the fourth transition state in the aqueous cleavage of the In-As bond of In(OH)2(H2O)-AsH2 (a cluster model of InAs) by acetic acid (3 further explicit waters, etchant at 1 mol/L, a path on which the metal first binds the new group; at this point: In-As breaks) was studied in B3LYP-D4/C-PCM (remark: the vibrations don't confirm a saddle), where its In-As distance (bond to the leaving group) equals 3.725 Å and its magnitude of the imaginary frequency equals 15 cm-1. Within B3LYP-D4/C-PCM, transition state 2 of the In(OH)<sub>2</sub>(H<sub>2</sub>O)-AsH<sub>2</sub> + OH⁻ reaction in aqueous solution (In–As scission, cluster model of InAs) (3 further explicit waters, etchant at 1 mol/L, hydrolysis; at this point: H transfer) is found to have a In-As distance (bond to the leaving group) of 4.059 Å and a magnitude of the imaginary frequency of 1264 cm-1. gaseous In(AsH3)⁻ (triplet, anion of: (arsine)indium) was studied in ωB97X-D3(BJ), where its In-As distance equals 2.857 Å. the second transition state in the aqueous oxidation of the In-As bond of In(OH)2(H2O)-AsH2 (a cluster model of InAs) by H2O2 with H3O⁺ (3 further explicit waters, etchant at 1 mol/L, its parts already together, multistep oxidation; at this point: 2 H transfers) was studied in B3LYP-D4/C-PCM, where its In-As distance (bond to the leaving group) equals 2.638 Å and its magnitude of the imaginary frequency equals 280 cm-1. Within B3LYP-D4/C-PCM, the third transition state in the aqueous cleavage of the In-As bond of In(OH)2(H2O)-AsH2 (a cluster model of InAs) by water (helped by NH3) (3 further explicit waters, etchant at 1 mol/L, a path on which the metal first binds the new group; at this point: In-N breaks) is found to have a In-As distance (bond to the leaving group) of 2.792 Å and a magnitude of the imaginary frequency of 121 cm-1. the intermediate in the aqueous cleavage of the In-As bond of In(OH)2(H2O)-AsH2 (a cluster model of InAs) by water (3 further explicit waters, in pure water, hydrolysis; at this point: with the bond whole and no new group other than water on the metal) was studied in B3LYP-D4/C-PCM, where its In-As distance (bond to the leaving group) equals 2.791 Å.